Computed values

- PhSH adsorbed on α-cristobalite SiO2(101) with 2.4 OSiMe3 and 2.4 OH per nm², molecular adsorption, coverage 0.61 nm⁻²: r²SCAN+rVV10 (remark: distant slab atoms move, so it may depend on the cell's size; one of several forms of this termination) slab deformation energy 0.10 eV, energy cost of distorting the adsorbate from its free geometry to its adsorbed geometry 0.03 eV, interaction energy of the deformed adsorbate and surface -0.80 eV, nonlocal dispersion component of E_ads -0.40 eV
- SiF₄ on the 2×1 reconstructed Si(100) surface terminated by one Cl per dimer atom, molecular adsorption, coverage 0.85 nm⁻²: r²SCAN+rVV10 slab deformation energy 0.00 eV, energy cost of distorting the adsorbate from its free geometry to its adsorbed geometry 0.00 eV, interaction energy of the deformed adsorbate and surface -0.18 eV, nonlocal dispersion component of E_ads -0.13 eV, change in zero-point energy upon adsorption 0.01 eV, highest adsorbate harmonic frequency 1025 cm⁻¹